First-principles data

Within r2SCAN, the 21 O atoms (those within 4 Å of the defect) at an O vacancy holding one H (charge -1; as H on metal; the missing O was bonded to 2 In and 2 Zn; nearest metals Ga at 1.6 Å, In at 1.6 Å, Zn at 2.1 Å, Ga at 3.2 Å and Zn at 3.4 Å) in a-InGaZnO (In:Ga:Zn = 3:1:1) (remark: not checked against measurements; a learned potential made the glass; it may ionize in a larger cell; metals trap two of the electrons, and in HSE06 such forms are almost never as stable as charge +1; without the cell's charged background, about 0.2 eV higher per unit of positive charge) is found to have an average initial-state O 1s BE shift vs. the same atoms in the defect-free cell of -0.18 eV. Within PBEsol, F hopping between interstitial positions in sinoite (Si₂N₂O) (path: the lowest for long-range travel along one line, charge -1) (remark: not checked against measurements) is found to have a lowest principal value of the elastic dipole difference, saddle point minus orientation-averaged ground state (positive = expansive) of -6.7 eV, a second-largest eigenvalue of the migration dipole tensor P_sad − ⟨Pgs⟩, ground state averaged over its orientations, positive sign for dilation of 3.5 eV and a largest principal value of the saddle-point elastic dipole tensor relative to the orientationally averaged ground-state dipole tensor (positive for lattice expansion) of 10.7 eV. Within DLPNO-CCSD(T)/CBS//B3LYP-D4 plus ωB97M-V/SMD solvation with no outer waters, the aqueous complexation reaction [Au(H₂O)₄]³⁺ + C₆H₄N₃⁻ = [Au(C₆H₅N₃)(OH)(H₂O)₂]²⁺ + H₂O (ligand, in any protonation state: benzotriazole) (remark: the same calculation in ωB97M-V/SMD missed its lab check; the method's mean absolute error on like measurements is 9.5 log units) is found to have a log10 K_assoc at T = 25 °C of 44.9. Within HSE06 on r2SCAN+rVV10 geometries, 2H-MoTe₂ (P63/mmc) containing 1.6×10²¹ cm⁻³ substitutional P_Te defects (6.25% of Te sites) (layered bulk, periodic dopants (q = 0), undoped r2SCAN+rVV10 cell, w/o SOC) (remark: not checked against measurements; its carriers are neither clearly free nor bound; the valence band edge is ill-defined) is found to have a theoretical mean in-gap impurity-band position ⟨EIB⟩ − E_VBM of 0.25 eV, a theoretical bottom of the impurity band in the band gap, measured from the valence band maximum of -0.08 eV, a theoretical top of the impurity band in the band gap, measured from the valence band maximum of 0.82 eV, an in-gap impurity band (IB) occupancy of 50 %, a P contribution to the impurity band in the band gap of 12 % and a percentage of the dopant-induced band in the gap residing on the atoms next to phosphorus of 48 %. atomic F adsorbed on fluorinated bixbyite In2O3(111), with 10.1 F per nm² (surface coverage 0.56 /nm²) was studied in r2SCAN+rVV10 (remark: the gap nearly closes, so it's sensitive to the cell and method; one of several forms of this termination; a bond of the surface opens), where its shortest adsorbate–surface F–In distance equals 2.07 Å. A N-on-Ga antisite in wurtzite GaN (total magnetization (μB): 1 for q = +1, 0 for q = 0) was studied in HSE06 (remark: such barriers missed their lab check, and real ones can be far lower), where its classical electron trapping barrier from configuration-coordinate potential energy curves, defect charge +1 before capture equals 0.37 eV, its Marcus barrier for conduction-band electron capture by the +1 charge state equals 0.21 eV and its non-radiative hole-capture barrier by Marcus theory, starting from charge state 0 equals 0.58 eV. the gas-phase electron-impact dissociative ionization NiF₃ + e⁻ → F⁺ + NiF₂ + 2e⁻ was studied in ωB97M-V//ωB97X-D3(BJ) (remark: not checked against measurements), where its 0 K thermochemical threshold energy equals 19.23 eV. The etch step (*N)2(*NH)Ge(NH2) + HF(g) + H2O(g) → (*N)2(*NH)GeF + H2O(g) + NH3(g) (HF replacing NH2, with H2O as the proton's relay; Ge in place of the reacting Si atom) on β-Si₃N₄(0001) slab capped with 6.0 NH₂/nm² and 6.0 NH/nm² (in-plane cell area of 1.50 nm²) was studied in RPBE//r2SCAN+rVV10 (remark: not checked against measurements), where its coadsorption energy E_coads of both reactant molecules (negative = bound) equals -0.70 eV, its net energy change from isolated reactants to isolated products equals -0.81 eV, its relative energy of the adsorbed product state (separated reactants = 0) equals -0.92 eV and its desorption energy E_des of both gas-phase products equals 0.11 eV. A pair made of interstitial F and F at the O position in monoclinic HfO₂ (P2₁/c, #14) (charge 0, on the O site with 3 Hf at 2.04 to 2.14 Å, atom: F with 3 Hf at 2.19 to 2.32 Å, 1 F at 2.21 Å and 5 O at 2.37 to 2.60 Å, part of the defect) was studied in HSE06 ΔSCF on r2SCAN geometries (remark: such values missed their lab check, which had only other elements), where its F 1s XPS chemical shift vs. F on the O site (q = +1) equals -1.10 eV. Within ωB97M-V//ωB97X-D3(BJ), gas-phase cleavage of the parent ion AlCl₂(AsH₃)⁺ into the fragment ion AlCl(AsH₃)⁺ and atomic Cl (remark: not checked against measurements) is found to have an energy change on dissociation at 0 K of 4.74 eV. Within PBE0-D3(BJ)//ωB97X-D3(BJ), the gas-phase ion-pair formation e⁻ + ZnMe(OAc) → ZnMe⁺ + OAc⁻ + e⁻ (remark: not checked against measurements) is found to have a 0 K thermochemical threshold energy of 8.60 eV. An O atom (bonded to 1 Ga and 2 Zn; 3.65 Å from the defect) at an O vacancy (charge +2; the missing O was bonded to 1 In and 3 Zn; nearest metals In at 1.6 Å, Zn at 2.5 Å, Zn at 2.5 Å, Zn at 2.7 Å and Ga at 3.0 Å) in a-InGaZnO (In:Ga:Zn = 1:1:4) was studied in HSE06 on r2SCAN geometries (remark: such values missed their lab check; a learned potential made the glass), where its electric quadrupole coupling constant C_Q of the O-17 nucleus equals -4.73 MHz. the formation of CH₃C(O)CC(CH₃)O* and H* from acac* on the Ir(211) slab (acac: acetylacetonate) was studied in RPBE//rev-vdW-DF2 (remark: not checked against measurements), where its energy change of the surface reaction, each species adsorbed on its own equals -0.48 eV. Hf₀.₅Zr₀.₅O₂:Ce (Pca2₁, Ce on 6.25% of cation sites) ((001) film, -1% epitaxial strain, one Hf₁₅Zr₁₅Ce₂O₆₄ SQS supercell) was studied in r2SCAN+rVV10, where its average Bader charge per Ce atom equals 2.41 e, its average Bader charge per Hf atom equals 2.73 e, its average Bader charge per Zr atom equals 2.69 e and its average Bader charge per O atom equals -1.34 e. Within B3LYP-D4/C-PCM with 12 explicit outer waters, C₃H₈NO₂⁺ in water (singlet, protonated at amine N and carboxyl O; ligand, in any protonation state: L-alaninate) is found to have a mean number of H-bonds donated by the solute to the outer waters of 4 and an avg. no. of H-bonds accepted from outer H₂O of 2. Within r2SCAN, B at the Si position in 4H-SiC (4H polytype, charge -1, C3v symmetry, local vibrational mode: the 3rd highest of 3, mostly of atoms other than the defect's B, in a phonon gap) (remark: its lab check passed, but had no case like this) is found to have a harmonic vibrational frequency of 665 1/cm, a harmonic wavenumber ν̃ after ¹¹B → ¹⁰B isotope substitution of the defect boron atom of 668 1/cm and a wavenumber ν̃ in the harmonic approximation (C-13 rather than C-12 at a site 1.79 Å away from the defect's B) of 653 1/cm.